DFT results

PET-OMat-S (machine-learned potential) gives rhombohedral CoPtNi2 (R3m) (remark: without LO-TO splitting) a top optical phonon of 276 cm-1.
DFT-LDA gives trigonal TiAsCl (P3m1) ((0001) in-plane biaxial strain of +3%) (remark: without LO-TO splitting) a top optical phonon of 317 cm-1.
DFT (PBEsol) gives AlB2-type VB2 (P6/mmm) (remark: without LO-TO splitting) a top optical phonon of 945 cm-1.
PET-OMat-S (machine-learned potential) gives AlB2-type HfB2 (uniaxial [0001] strain of +3%) (remark: without LO-TO splitting) a top optical phonon of 811 cm-1.